First-principles data

r2SCAN meta-GGA predicts that near-interface H interstitial in Al2O3/Ge(001) (0.7 Å into the amorphous Al2O3 from interface 1, the upper (001) face of Ge against Al2O3, bonded to 1 O at charge +1, bonded to 1 O at charge -1, Fermi level at the VBM of Ge, against H2 molecules) (remark: one site in one model; its depth differs with its charge; not checked against measurements) has a formation energy of the defect with charge q = +1 of -1.42 eV.
rev-vdW-DF2 predicts that CH2(ads) on I-precovered Mo(110) with an I areal density of 6.2 × 10^14 cm⁻² (1.12 nm² cell) (remark: this method missed its lab check on clean surfaces) has a reaction energy of formation from gaseous CH4 and gaseous H2 of 0.59 eV and an adsorption energy penalty vs. the clean surface (positive = weaker binding) of 0.34 eV.
HSE06 hybrid DFT gives an O interstitial defect near the Al2O3–Al0.25Ga0.75N(0001) interface (0.9 Å into the amorphous Al2O3 from interface 1, the Ga face, (0001), of Al0.25Ga0.75N against Al2O3, bonded to 3 Al at charge +1, bonded to 3 Al at charge -2, Fermi level at the VBM of Al0.25Ga0.75N, against O2 molecules) (remark: one site in one model; the defect moves or rebonds away from this site; its depth differs with its charge; not checked against measurements) a formation energy of the defect with charge q = +1 of 0.33 eV.
r2SCAN meta-GGA gives an O vacancy in the interfacial region of orthorhombic Hf0.5Zr0.5O2(100) on amorphous Al2O3 (1.0 Å into the amorphous Al2O3 from interface 2, at a site bonded to 2 Al + 1 Zr, Fermi level at the VBM of orthorhombic Hf0.5Zr0.5O2, against O2 molecules) (remark: one site in one model; a lower structure may be missing; not checked against measurements) a formation energy of the defect with charge q = +2 of 1.08 eV.
optB88-vdW//rev-vdW-DF2 gives CH(ads) on O-precovered Ir(111) with an O areal density of 9.7 × 10^14 cm⁻² (1.03 nm² cell) (remark: the same calculation in rev-vdW-DF2 missed its lab check on clean surfaces; the layer rearranges into a higher form than its reference, and a lower one may exist; the search may have missed a lower arrangement of the layer) a reaction energy of formation from gaseous CH4 and gaseous H2 of 1.61 eV and an adsorption energy penalty vs. the clean surface (positive = weaker binding) of 1.12 eV.
RPBE//rev-vdW-DF2 gives HCOO(ads) on Rh(211) with an initial EtCp coverage of 1.7 per nm² (1.78 nm² cell) (remark: the same calculation in rev-vdW-DF2 missed its lab check on clean surfaces) a formation energy referenced to gas-phase H2O, CH4 and H2 of 1.31 eV.
r2SCAN+rVV10//rev-vdW-DF2 gives SiHCl2 on Si-terminated NbSi2(10-12) with 9.1 Cl atoms per nm² preadsorbed (1.53 nm² cell) (remark: the same calculation in rev-vdW-DF2 missed its lab check on clean surfaces; the surface itself rearranges; the layer rearranges into a higher form than its reference, and a lower one may exist; the layer has a lower arrangement that the search missed; the search may have missed a lower arrangement of the layer; may include a further rebuilding of the surface) a formation energy referenced to gas-phase HCl, SiH4 and H2 of -1.64 eV.
RPBE//rev-vdW-DF2 predicts that H/Mo3Si(110) (adatom, Si-terminated surface, preadsorbed Cl at 4.4 nm⁻²) (1.35 nm² cell) (remark: the same calculation in rev-vdW-DF2 missed its lab check on clean surfaces) has a formation energy with H2(g) as the reference state of -0.06 eV and an adsorption energy penalty vs. the clean surface (positive = weaker binding) of -0.13 eV.
HISS predicts that substitutional Hf on an Ga site near the amorphous HfO2/amorphous InGaZnO4 interface (6.1 Å into the amorphous InGaZnO4 from interface 1, at a site bonded to 4 O, Fermi level at the VBM of amorphous InGaZnO4, against hcp Hf and α-Ga) (remark: one site in one model; a hybrid's energy for a metal is a doubtful reference; not checked against measurements) has a formation energy of the defect with charge q = +1 of -7.51 eV.
optB88-vdW//rev-vdW-DF2 gives HfCpCl adsorbed on Si-terminated HfSi(210) (axes b < c < a) (remark: the same calculation in rev-vdW-DF2 missed its lab check) a formation energy relative to Hf(s), CH4(g), HCl(g) and H2(g) of 1.61 eV.
r2SCAN meta-GGA gives interstitial O atom in the vicinity of the a-SiO2/a-InGaZnO4 interface (1.8 Å into the amorphous InGaZnO4 from interface 1, bonded to 1 In + 1 Si + 1 Zn at charge +2, bonded to 1 In + 1 Si + 1 Zn at charge -2, Fermi level at the VBM of amorphous InGaZnO4, against O2 molecules) (remark: one site in one model; the defect moves or rebonds away from this site; not converged with the cell's size; its depth differs with its charge; not checked against measurements) a formation energy of the defect with charge q = +2 of 0.25 eV.
r2SCAN+rVV10//rev-vdW-DF2 predicts that Me-amd adsorbed on Al/Cu-terminated η2-CuAl(001) (axes b < c < a) (Me-amd: N,N'-dimethylacetamidinate) (remark: the same calculation in rev-vdW-DF2 missed its lab check) has a formation energy referenced to gas-phase CH4, NH3 and H2 of 2.59 eV.
HISS predicts that interstitial O atom in the vicinity of the a-ZrO2/a-Al2O3 interface (0.2 Å into the amorphous Al2O3 from interface 2, bonded to 1 Al + 1 O + 2 Zr at charge 0, bonded to 1 Al + 2 Zr at charge -2, Fermi level at the VBM of amorphous ZrO2, against O2 molecules) (remark: one site in one model; not checked against measurements) has a formation energy of the defect with charge q = 0 of 0.70 eV and a formation energy of the defect with charge q = -1 of 3.73 eV.
r2SCAN meta-GGA gives one H substituting for O in amorphous In-Sn-Zn oxide (In:Sn:Zn = 4:1:1) (mean over sites, Fermi level at the conduction band minimum, against ½O2 and ½H2) (remark: a learned potential made the glass; not checked against measurements; some of its traps are shallow in r2SCAN, and may ionise in a larger cell; at some sites another trap is over 1 eV lower) a formation energy at charge -1 of 5.08 eV.
HSE06 hybrid DFT gives an O vacancy near the interface of amorphous HfO2 on amorphous Al2O3 (0.9 Å into the amorphous Al2O3 from interface 1, at a site bonded to 2 Al + 1 Hf, Fermi level at the VBM of amorphous HfO2, against O2 molecules) (remark: one site in one model; not checked against measurements) a formation energy of the defect with charge q = +1 of 3.26 eV and a formation energy of the defect with charge q = 0 of 6.63 eV.
HSE06 hybrid DFT gives interstitial O atom in the vicinity of the a-HfO2/a-SiO2 interface (2.1 Å into the amorphous HfO2 from interface 2, bonded to 1 Hf + 1 Si at charge 0, bonded to 2 Hf + 1 Si at charge -2, Fermi level at the VBM of amorphous HfO2, against O2 molecules) (remark: one site in one model; the defect moves or rebonds away from this site; not checked against measurements) a formation energy of the defect with charge q = 0 of 0.53 eV.
optB88-vdW//rev-vdW-DF2 gives N(CH3)2 adsorbed on Al-terminated γ-TiAl(110) precovered with 17.5 Al per nm² (1.37 nm² cell) (remark: the same calculation in rev-vdW-DF2 missed its lab check on clean surfaces) a formation energy referenced to gas-phase CH4, NH3 and H2 of 0.39 eV and an adsorption energy penalty vs. the clean surface (positive = weaker binding) of -0.42 eV.
RPBE//rev-vdW-DF2 predicts that H adatom on Ru(0001) precovered with 2.9 CH2CHCH2 per nm² (1.02 nm² cell) (remark: the same calculation in rev-vdW-DF2 missed its lab check on clean surfaces) has a formation energy with H2(g) as the reference state of -0.34 eV and an adsorption energy penalty vs. the clean surface (positive = weaker binding) of 0.14 eV.
HSE06 hybrid DFT gives Hf on Ga's site near the interface of amorphous Al2O3 on amorphous InGa3Zn2O8 (0.2 Å into the amorphous InGa3Zn2O8 from interface 1, at a site bonded to 4 O, Fermi level at the VBM of amorphous InGa3Zn2O8, against hcp Hf and α-Ga) (remark: one site in one model; a hybrid's energy for a metal is a doubtful reference; not checked against measurements) a formation energy of the defect with charge q = +1 of -7.03 eV.
HSE06 hybrid DFT predicts that P_In near the Al2O3/In-terminated InP(001) interface (3.0 Å into the InP from interface 1, the upper cation-terminated (001) face of InP against Al2O3, at a site bonded to 4 P, Fermi level at the VBM of InP, against black P and tetragonal In) (remark: one site in one model; includes a wider rearrangement of the stack; not converged with the cell's size; a hybrid's energy for a metal is a doubtful reference; not checked against measurements) has a formation energy of the defect with charge q = 0 of 2.04 eV.
rev-vdW-DF2 predicts that atomic O adsorbed on Ru/Si-terminated CsCl-type RuSi(110) precovered with 12.3 Si per nm² (0.97 nm² cell) (remark: this method missed its lab check on clean surfaces) has a reaction energy of formation from gaseous H2O and gaseous H2 of -1.83 eV and an adsorption energy penalty vs. the clean surface (positive = weaker binding) of -1.61 eV.
HSE06 hybrid DFT predicts that interstitial H near the interface of SiO2 on the polar faces of 4H-SiC (model 3) (2.3 Å into the 4H-SiC from interface 2, the C face, (000-1), of 4H-SiC against SiO2, bonded to 1 C at charge +1, bonded to 3 Si at charge -1, Fermi level at the VBM of 4H-SiC, against H2 molecules) (remark: one site in one model; not checked against measurements) has a formation energy of the defect with charge q = +1 of 0.08 eV and a formation energy of the defect with charge q = 0 of 2.82 eV.
HISS gives interstitial Na near the interface of amorphous Al2O3 on amorphous InGaZnO4 (1.6 Å into the amorphous InGaZnO4 from interface 1, bonded to 4 O at charge +1, Fermi level at the VBM of amorphous InGaZnO4, against bcc Na) (remark: one site in one model; a hybrid's energy for a metal is a doubtful reference; not checked against measurements) a formation energy of the defect with charge q = +1 of -4.70 eV.
HISS predicts that an O vacancy near the interface of amorphous La2O3 on amorphous SiO2 (1.5 Å into the amorphous La2O3 from interface 2, at a site bonded to 4 La, Fermi level at the VBM of amorphous La2O3, against O2 molecules) (remark: one site in one model; a nearby site is lower; a lower state of another sort isn't counted; a lower structure may be missing; not checked against measurements) has a formation energy of the defect with charge q = +2 of -1.66 eV.